DFT results

formula  symmetry  theory  absorption of a small sphere in water (400 to 700 nm) [μm²/μm³]  absorption of a small sphere in water (700 to 1350 nm) [μm²/μm³]
ErNiGe  Pnma  r2SCAN  16  7.2
Ca6MgZn5  Cmmm  r2SCAN  32  8.8
MgNi3Sn2  P6/mmm  r2SCAN  21  5.6
Y5Rh2Ir  Pbam  r2SCAN  15  5.5
Ti4Mo2Al3  C2/m  r2SCAN  12  4.2
Ca2Ir2Si2B  C2/m  r2SCAN  15  7.4
BaSr2Ga2Sn2  Immm  r2SCAN  13  3.9
Ni8Au  I4/mmm  r2SCAN  16  3.3